When an ultrathin sheet of ZnGa$_2$S$_4$ in R$\bar{3}$m (layer count 1) is calculated with HSEsol, the VBM depth below vacuum is 5.91 eV.